Calculated properties

MoN (Pnma), dissolved V, rich limits set by the pure elements or spontaneous vacancies, ignoring other compounds; RPBE on r2SCAN geometries (remark: the same calculation in r2SCAN missed its lab check; the perfect host can distort, which makes this less sure; this route is in doubt); equilibrium Ea for Mo-vacancy-assisted diffusion from the ground-state site, Mo-rich 2.81 eV; equilibrium Ea for Mo-vacancy-assisted diffusion from the ground-state site, N-rich 2.37 eV
AlMo3 (Pm-3n, No. 223), Sc in solid solution, chemical-potential range limited by precipitation of the pure elements or by vacancies forming spontaneously, without other compounds as competing phases; PBEsol on r2SCAN geometries (remark: the same calculation in r2SCAN missed its lab check; this route is in doubt); equilibrium Ea for Mo-vacancy-assisted diffusion from the ground-state site, Mo-rich 6.54 eV; equilibrium Ea for Mo-vacancy-assisted diffusion from the ground-state site, Al-rich 6.22 eV